GGA-PBE run on Au-Cd-Sn compound AuCdSn2 in P-3m1, No. 164 finished: mean density of states in a window of roughly ±0.4 eV centred on EF = 0.371 states/eV per atom